Calculated properties

Calculations on BeAlB in F-43m with AM05 yield a computed band gap of 0.00 eV.

With HSE06, we obtain for monoclinic K₂ZnPbO₄ in P2/m, monoclinic a computed band gap of 2.69 eV.

Calculations on monoclinic CaMg₇SeSTe₆ in Pm, monoclinic with HSE06 yield a computed band gap of 3.12 eV.

Calculations on orthorhombic W₂TiMoTe₈ in Pmm2, orthorhombic with HSE03 yield a computed band gap of 0.00 eV.

With HSE06, we obtain for HfSn2GeO8 in Cmm2 a computed band gap of 3.67 eV.

Calculations on Hg2Br3I in Cm (at 2 GPa) with rVV10 yield a computed band gap of 0.93 eV.

With HSE06, we obtain for monoclinic CsRb₅Cl₂Br₄ in C2/m, monoclinic a computed band gap of 5.47 eV.

With vdW-DF3-opt2, we obtain for trigonal Al₃NPAs in P3m1, trigonal (at 4 GPa) a computed band gap of 0.00 eV.

With r²SCAN+SOC, we obtain for tetragonal Mn₂CoAl₃ in P4/mmm, tetragonal a computed band gap of 0.00 eV.

With HSE06, we obtain for Pd3Zn2Al in Cmmm a computed band gap of 0.00 eV.

In experiments on unstrained TiO2 (brookite, Pbca), the band gap is 3.0 eV. Calculations on brookite (TiO₂) (+0.8% uniaxial strain along [001]) with r²SCAN+D3(BJ)-ATM yield a computed band gap of 2.74 eV.

Calculations on tetragonal NaBeAs in P4/nmm, tetragonal with DD-PBE0 yield a computed band gap of 2.03 eV.

With PBE0, we obtain for thortveitite (Sc₂Si₂O₇) a computed band gap of 7.18 eV.

Calculations on La2Ir2Ni in Immm (+1.5% biaxial strain in the (001) plane) with HSE06 yield a computed band gap of 0.00 eV.

With HSE06, we obtain for orthorhombic Al₄AsSb₃ in Amm2, orthorhombic (at 3 GPa) a computed band gap of 1.22 eV.

With r²SCAN, we obtain for orthorhombic LiInSSe in I2₁2₁2₁, orthorhombic (+3% uniaxial strain along [100]) a computed band gap of 2.37 eV.